At the DFT-LDA level, AuCuGa2Te2Se2 in C2, #5 shows a volume of 25.4 Å³ per atom.
At the DFT (PBEsol) level, Be3HgTe4 in P-43m, #215 (+1.5% biaxial strain in the (110) plane) shows a minimum optical phonon frequency ω_min at the Γ point (imaginary modes negative) of 50.49 cm-1.